Computed values

formula; symmetry; system; method; remark; result
monoclinic ZrO2; P21/c; Ru on Zr's site, charge +1, spin 3/2, about C1 symmetry; HSE06 hybrid DFT; -; "total spin population on the O atoms 0.81 electrons; total spin population on the Ru atoms 2.15 electrons; total spin population on the Zr atoms 0.03 electrons"
cubic yttrium oxide; -; Zn-on-Y substitution, +2 charge state, spin-3/2, at the Y site with 6 O neighbors at an average distance of 2.28 Å, near-C3 symmetry; PBEsol on HSE06 geometries; "a lower, rearranged state exists; the ground state is unsure"; "total spin population on the O atoms 3.06 electrons; total spin population on the Y atoms -0.06 electrons; total spin population on the Zn atoms 0.00 electrons"
tetragonal rutile tin dioxide; -; Os-on-Sn substitution, charge +3, spin 1/2, about D2h symmetry; HSE06 hybrid DFT; -; "total spin population on the O atoms 0.28 electrons; total spin population on the Os atoms 0.67 electrons; total spin population on the Sn atoms 0.05 electrons"
α-quartz silica; P3_221, no. 154; Tc-on-Si substitution, net charge -1, spin quantum number 2, approx. C2 local symmetry; HSE06 hybrid DFT; -; "total spin population on the O atoms 0.68 electrons; total spin population on the Si atoms 0.05 electrons; total spin population on the Tc atoms 3.27 electrons"